* hydroxylated α-Al2O3(0001) slab carrying 15.3 bridging OH groups per square nanometre, reaction O-H* + AsCl3 → O-AsCl2* + HCl (first ligand exchange), simulation box cross-sectional area: 1.37 nm2: r2SCAN+rVV10 length of the new As-O bond in the product 1.74 Å